crystal  space group  system  theory  density of states within about 0.2 eV of the Fermi level [states/eV per atom]
C15 ScAl₂  Fd-3m, No. 227  at 5 GPa  DFT-PBE  0.598